Crystal & Symmetry & System & Theory & Remark & C$_{Q}$(⁹¹Zr) [MHz] & Integrated spin magnetization in the atom's Voronoi volume [electrons] \\
\hline
HZO & Pc, no. 7 & pair made of a gallium dopant on a hafnium site and an oxygen vacancy, polar orthorhombic phase, Hf and Zr in alternate (001) planes, charge 0, spin 1/2, on the O site with 2 Hf and 1 Zr at a mean 2.11 Å, about C1 symmetry, nucleus: Zr with 6 O at 2.01 to 2.19 Å, 3.98 Å from the atom with the most spin & r²SCAN on HSE06 geometries & this charge is never the stable one & -73.4 & 0.067 \\